Compound & Case & Method & Remark & Result \\
\hline
perovskite BaTiO3 with 2 Y for Ba and 2 Al for Ti in 8 formula units & one quasi-random cell, stress-free, space group Cm, pseudocubic axes a ≤ b ≤ c & PBEsol on r2SCAN+rVV10 geometries & not checked against measurements & mean Born effective charge Z*$_{aa}$ of Ti 6.35 e; avg. Ti Born effective charge (BEC, bb component) 6.35 e; Born effective charge along c averaged over all Ti ions 6.01 e; mean Born effective charge Z*$_{aa}$ of Al 3.92 e; avg. Al Born effective charge (BEC, bb component) 3.92 e; Born effective charge along c averaged over all Al ions 3.10 e \\
CaTiO$_3$ (perovskite, 8 f.u. cell, 1 Zn in place of Ti, 2 La in place of Ca) & lowest arrangement found, stress-free, space group P1, pseudocubic axes a ≤ b ≤ c & PBEsol on r2SCAN+rVV10 geometries & not checked against measurements & mean Born effective charge Z*$_{aa}$ of Ti 6.47 e; avg. Ti Born effective charge (BEC, bb component) 6.34 e; Born effective charge along c averaged over all Ti ions 6.26 e; mean Born effective charge Z*$_{aa}$ of Zn 2.79 e; avg. Zn Born effective charge (BEC, bb component) 2.75 e; Born effective charge along c averaged over all Zn ions 2.88 e \\